DFT results

[DFT-LDA] cubic calcium difluoride (CaF2) (#225): electron band mass = 0.55 m_0
[GLLB-SC] zinc-blende boron monoarsenide, at 10 GPa: electron band mass = 0.29 m_0
[GGA-PBE] ScInN2 (R-3m): electron band mass = 0.71 m_0
[rSCAN] B2NP (P3m1): electron band mass = 0.41 m_0
[optB88-vdW] trigonal HfSiC2 (#156), -1.6% biaxial strain in the (0001) plane: electron band mass = 0.39 m_0
[GGA-PBEsol] CsK3H4 (Pm-3m): electron band mass = 0.51 m_0
[r2SCAN+SOC] antifluorite dilithium selenide, at 4 GPa: electron band mass = 0.36 m_0
[r2SCAN meta-GGA] GeSi3 (P3m1), -0.5% uniaxial strain along [0001]: electron band mass = 0.28 m_0
[r2SCAN meta-GGA] zinc monoxide (ZnO), +1% biaxial strain in the (0001) plane: electron band mass = 0.19 m_0; vs measured: unstrained ZnO (wurtzite, P63mc): electron mass 0.28 m_e (isotropic)
[GGA-PBEsol] rutile tin(IV) oxide (#136), at 3 GPa: electron band mass = 0.18 m_0; vs measured: SnO2 (P42/mnm) at ambient pressure: electron mass 0.3 m_e (density-of-states)
[GGA-PBEsol] cubic tripotassium antimonide: electron band mass = 0.12 m_0
[DFT-LDA] trigonal CaHgZnTe3 (calcium mercury zinc telluride) (#156): electron band mass = 0.05 m_0
[GGA-PBE] c-boron nitride, -3% biaxial strain in the (110) plane, other dimensions held: electron band mass = 0.38 m_0
[GFN1-xTB (tight binding)] zinc-blende BP (F-43m), -1.5% biaxial strain in the (111) plane: electron band mass = 0.52 m_0; vs measured: unstrained BP (zincblende, F-43m): electron mass 0.67 m_e (300 K)
[GGA-PBE] tetragonal ScAlN2 (scandium aluminum nitride) (#115), +1.5% biaxial strain in the (100) plane: electron band mass = 0.63 m_0
[GGA-PBEsol] trigonal AlBaSiH (#156): electron band mass = 0.27 m_0
[GGA-PBEsol] gallium monophosphide (GaP): electron band mass = 0.32 m_0; vs measured: electron mass 0.35 m_e (298 K)
[AM05] ScAuO2 (P63/mmc), on the lattice of ScAgO2: electron band mass = 0.58 m_0
[PBE+D3(BJ)] rhombohedral GaAlP2 (gallium aluminum phosphide) (#160), on the lattice of GaAlAs2: electron band mass = 0.10 m_0
[GGA-PBEsol] O3-lithium cobalt dioxide: electron band mass = 1.53 m_0
[r2SCAN meta-GGA] cubic CsRb3H4 (cesium rubidium hydride) (#221): electron band mass = 0.49 m_0
[GGA-PBE] tetragonal ZrHfO4 (zirconium hafnium oxide) (#88), on the lattice of ZrGeO4: electron band mass = 1.11 m_0
[r2SCAN meta-GGA] aluminium arsenide (AlAs): electron band mass = 0.31 m_0; vs measured: electron mass 0.35 m_e (zincblende, X minimum)
[WC] tetragonal Sr2ZnN2 (strontium zinc nitride) (#139): electron band mass = 0.31 m_0